{"compound": "Ba₂In₃Ge₂", "space_group": "C2/m", "method": "r2SCAN meta-GGA", "average net Bader charge per Ba atom [e]": 1.16, "average net Bader charge per In atom [e]": -0.17, "average net Bader charge per Ge atom [e]": -0.90}
{"compound": "weberite-type Na₂Te₂O₇", "method": "r2SCAN meta-GGA", "average net Bader charge per Na atom [e]": 0.90, "average net Bader charge per Te atom [e]": 3.47, "average net Bader charge per O atom [e]": -1.25}
{"compound": "MgHfZr", "space_group": "I4mm", "method": "r2SCAN meta-GGA", "average net Bader charge per Mg atom [e]": 1.12, "average net Bader charge per Hf atom [e]": -1.08, "average net Bader charge per Zr atom [e]": -0.04}
{"compound": "Ag₂PTeSe₄", "space_group": "P1", "method": "r2SCAN+rVV10", "average net Bader charge per Ag atom [e]": 0.34, "average net Bader charge per P atom [e]": 0.41, "average net Bader charge per Te atom [e]": 0.55, "average net Bader charge per Se atom [e]": -0.41}
{"compound": "CsCl-type UAs", "method": "r2SCAN meta-GGA", "average net Bader charge per U atom [e]": 1.27, "average net Bader charge per As atom [e]": -1.27}
{"compound": "Ba₂SnBi₂", "space_group": "Cmc2₁", "method": "r2SCAN+rVV10", "average net Bader charge per Ba atom [e]": 1.26, "average net Bader charge per Sn atom [e]": -0.17, "average net Bader charge per Bi atom [e]": -1.17}
{"compound": "C₁₀H₇N₃", "space_group": "P1̄", "method": "r2SCAN+rVV10", "average net Bader charge per C atom [e]": 0.32, "average net Bader charge per H atom [e]": 0.08, "average net Bader charge per N atom [e]": -1.25}
{"compound": "BaSr₃In", "space_group": "P2₁/c", "method": "r2SCAN meta-GGA", "average net Bader charge per Ba atom [e]": 0.97, "average net Bader charge per Sr atom [e]": 0.58, "average net Bader charge per In atom [e]": -2.69}
{"compound": "CuP₁₅", "space_group": "P1̄", "method": "r2SCAN+rVV10", "average net Bader charge per Cu atom [e]": 0.33, "average net Bader charge per P atom [e]": -0.02}
{"compound": "Ba₈Pd₂In", "space_group": "C2/m", "method": "r2SCAN meta-GGA", "average net Bader charge per Ba atom [e]": 0.77, "average net Bader charge per Pd atom [e]": -1.99, "average net Bader charge per In atom [e]": -2.14}
{"compound": "BaTeS2O8", "space_group": "C2/m", "method": "r2SCAN meta-GGA", "average net Bader charge per Ba atom [e]": 1.77, "average net Bader charge per Te atom [e]": 1.35, "average net Bader charge per S atom [e]": 4.05, "average net Bader charge per O atom [e]": -1.40}
{"compound": "SrWON₂", "space_group": "P2₁/c", "method": "r2SCAN meta-GGA", "average net Bader charge per Sr atom [e]": 1.59, "average net Bader charge per W atom [e]": 2.67, "average net Bader charge per O atom [e]": -1.32, "average net Bader charge per N atom [e]": -1.47}
{"compound": "RhPd₃Pt₄", "space_group": "I4/mmm", "method": "r2SCAN meta-GGA", "average net Bader charge per Rh atom [e]": 0.26, "average net Bader charge per Pd atom [e]": 0.12, "average net Bader charge per Pt atom [e]": -0.16}
{"compound": "LaIrPd₂Al₄", "space_group": "R3̄m", "method": "r2SCAN meta-GGA", "average net Bader charge per La atom [e]": 1.37, "average net Bader charge per Ir atom [e]": -3.15, "average net Bader charge per Pd atom [e]": -2.00, "average net Bader charge per Al atom [e]": 1.44}
{"compound": "CrCu₄Sn", "space_group": "F4̄3m", "method": "r2SCAN meta-GGA", "average net Bader charge per Cr atom [e]": 0.78, "average net Bader charge per Cu atom [e]": -0.22, "average net Bader charge per Sn atom [e]": 0.09}
{"compound": "SrAl₂SnS₆", "space_group": "C2/c", "method": "r2SCAN+rVV10", "average net Bader charge per Sr atom [e]": 1.56, "average net Bader charge per Al atom [e]": 2.36, "average net Bader charge per Sn atom [e]": 1.70, "average net Bader charge per S atom [e]": -1.33}
{"compound": "Rh₃PtB₂", "space_group": "Pm", "method": "r2SCAN meta-GGA", "average net Bader charge per Rh atom [e]": -0.05, "average net Bader charge per Pt atom [e]": -0.35, "average net Bader charge per B atom [e]": 0.25}
{"compound": "HfZr₂Al", "space_group": "P4/mmm", "method": "r2SCAN meta-GGA", "average net Bader charge per Hf atom [e]": 0.05, "average net Bader charge per Zr atom [e]": 0.44, "average net Bader charge per Al atom [e]": -0.94}
{"compound": "Cs4U2V2O13", "space_group": "Pmmn", "method": "r2SCAN meta-GGA", "average net Bader charge per Cs atom [e]": 0.89, "average net Bader charge per U atom [e]": 3.02, "average net Bader charge per V atom [e]": 2.25, "average net Bader charge per O atom [e]": -1.09}
{"compound": "Na₆AlF₁₂", "space_group": "R3̄", "method": "r2SCAN meta-GGA", "average net Bader charge per Na atom [e]": 0.91, "average net Bader charge per Al atom [e]": 2.64, "average net Bader charge per F atom [e]": -0.67}
{"compound": "vacancy-ordered double perovskite Cs₂HfI₆", "method": "r2SCAN+rVV10", "average net Bader charge per Cs atom [e]": 0.84, "average net Bader charge per Hf atom [e]": 2.10, "average net Bader charge per I atom [e]": -0.63}
{"compound": "LaSeF", "space_group": "P6̄m2", "method": "r2SCAN meta-GGA", "average net Bader charge per La atom [e]": 2.06, "average net Bader charge per Se atom [e]": -1.24, "average net Bader charge per F atom [e]": -0.82}
{"compound": "SrGa₂SnO₆", "space_group": "R3̄", "method": "r2SCAN meta-GGA", "average net Bader charge per Sr atom [e]": 1.69, "average net Bader charge per Ga atom [e]": 1.95, "average net Bader charge per Sn atom [e]": 2.53, "average net Bader charge per O atom [e]": -1.35}
{"compound": "Sc₂Rh₄Pd₂B", "space_group": "I4/mmm", "method": "r2SCAN meta-GGA", "average net Bader charge per Sc atom [e]": 1.65, "average net Bader charge per Rh atom [e]": -0.59, "average net Bader charge per Pd atom [e]": -0.56, "average net Bader charge per B atom [e]": 0.20}